Calculated properties

When Cu₃Ni₂Hf₃ (P6̄2m) is calculated with r²SCAN, the width of hyperbolic range is 0.00 eV and the mean interband ε2 from 800 to 2500 nm is 47. We ran r²SCAN on Zn₅Cu₇Ba (Imm2) and found that its width of hyperbolic range is 0.00 eV and its mean interband ε2 from 800 to 2500 nm is 50. When NbHfN (P4/nmm) is calculated with r²SCAN, the width of hyperbolic range is 0.00 eV and the mean interband ε2 from 800 to 2500 nm is 42. We ran r²SCAN on In₇Au₂Sr₃ (R3̄m) and found that its width of hyperbolic range is 0.00 eV and its mean interband ε2 from 800 to 2500 nm is 44. When Cu₃Pd₄As₂ (P3̄m1) is calculated with r²SCAN, the width of hyperbolic range is 0.00 eV and the mean interband ε2 from 800 to 2500 nm is 31. We ran r²SCAN on YScMg2Au4 (R-3m) and found that its width of hyperbolic range is 0.00 eV and its mean interband ε2 from 800 to 2500 nm is 27. We ran r²SCAN on Sr2Mg2Pt (C2/c) and found that its width of hyperbolic range is 0.00 eV and its mean interband ε2 from 800 to 2500 nm is 35. We ran r²SCAN on Ca2PdPt4Ga3 (P-4m2) and found that its width of hyperbolic range is 0.00 eV and its mean interband ε2 from 800 to 2500 nm is 44. When Sc2ZnAl3 (P63/mmc) is calculated with r²SCAN, the width of hyperbolic range is 0.00 eV and the mean interband ε2 from 800 to 2500 nm is 33. When PtRu₂V (P4/mmm) is calculated with r²SCAN, the width of hyperbolic range is 0.00 eV and the mean interband ε2 from 800 to 2500 nm is 66. When IrRhCrV (Pmmm) is calculated with r²SCAN, the width of hyperbolic range is 0.00 eV and the mean interband ε2 from 800 to 2500 nm is 66. We ran r²SCAN on Cu₆Y₂Ca (P6/mmm) and found that its width of hyperbolic range is 0.00 eV and its mean interband ε2 from 800 to 2500 nm is 37. We ran r²SCAN on CaLa4Ga5 (P4/mmm) and found that its width of hyperbolic range is 0.00 eV and its mean interband ε2 from 800 to 2500 nm is 36. We ran r²SCAN on Zr2Pt4Zn3 (C2/m) and found that its width of hyperbolic range is 0.00 eV and its mean interband ε2 from 800 to 2500 nm is 34. We ran r2SCAN+rVV10 on La₆As₃P₂O (C2/m) and found that its width of hyperbolic range is 0.00 eV and its mean interband ε2 from 800 to 2500 nm is 1.7. We ran r²SCAN on In₃HgBa (I4mm) and found that its width of hyperbolic range is 0.00 eV and its mean interband ε2 from 800 to 2500 nm is 23.